Computed values

The Mg–vacancy complex (MgAl–VO) in α-aluminum(III) oxide (total magnetic moment 1 μB for q = 0 and 0 μB for q = -1) was studied in r²SCAN, where its ΔQ (0/-1) equals 1.72 amu^½ Å and its maximum atomic displacement between charge states 0 and -1 equals 0.22 Å. Al on Si's site next to Ga on Si's site in diamond cubic Si (space group Fd-3m) (net spin 0 μB at charge 0 and 1 μB at charge -1) was studied in r²SCAN, where its ΔQ (0/-1) equals 1.44 amu^½ Å and its maximum atomic displacement between charge states 0 and -1 equals 0.12 Å.